Computed values

rev-vdW-DF2 predicts that HfCl4/C54-TiSi2(001), clean surface (molecular adsorbate, areal density 0.64 nm⁻²) (remark: may include a relaxation of the slab itself; partly dissociated, with a bond stretched by over 18%; the thin slab distorts; the surface is metastable, as it has a lower form) has a d_min(Hf_ads-Si_surf) of 2.62 Å.

r2SCAN+rVV10 predicts that the reaction Zr* + 4 F* + 2 HNMe2(g) → Zr vacancy + ZrF2(NMe2)2(g) + 2 HF(g) at a top Zr atom (originally bonded to already come out onto the surface, 6.4 Å from its site, and has 6 F) on fluorinated (-111)-oriented slab of monoclinic ZrO2 with 18.0 × 10¹⁴ fluorine atoms per cm² (restructured surface, 1.33 nm² supercell) (remark: this method missed its lab check on which materials etch; the surface has many rebuilt forms, and lower ones may exist; the surface is metastable, as it has a lower form) has an overall reaction energy, normalised to the number of atoms removed of 4.85 eV.

HSE06 on r2SCAN geometries predicts that an O atom (bonded to 4 In; to 3 In without the defect; 3.38 Å from the defect) at an O vacancy holding one H (charge -1; as H on metal; the missing O was bonded to 3 In; nearest metals In at 1.8 Å, In at 1.9 Å, In at 2.2 Å, In at 3.5 Å and In at 3.5 Å) in glassy In2O3 (remark: such values missed their lab check; a learned potential made the glass; it may ionize in a larger cell; metals trap two of the electrons, and in HSE06 such forms are almost never as stable as charge +1; the sign means little, as η is near 1) has a NQCC C_Q for ¹⁷O of -2.45 MHz.

r²SCAN predicts that a Zn atom (bonded to 4 O; to 5 O without the defect; 3.30 Å from the defect) at interstitial H (charge -1; as a hydroxyl; nearest metals Zn at 2.4 Å, Zn at 2.5 Å, Zn at 2.6 Å, Zn at 2.6 Å and Zn at 2.7 Å) in amorphous oxide of In and Zn in the atomic ratio 1:3 (remark: such values missed their lab check; a learned potential made the glass; it may ionize in a larger cell; metals trap two of the electrons, and in HSE06 such forms are almost never as stable as charge +1; the sign means little, as η is near 1) has a ⁶⁷Zn quadrupole coupling constant (C_Q) of 10.7 MHz and an EFG tensor asymmetry of 0.98.